Compound	Space group	System	Method	Δz of surface Zr (positive away from the slab center) [Å]	Δz of surface Ga (positive away from the slab center) [Å]	Δz of surface Pd (positive away from the slab center) [Å]
Zr3PdPt2In2Ga	Amm2	(010) surface, ending in half a plane of ZrPdGa over In	DFT (r2SCAN)	-0.34	0.20	-0.13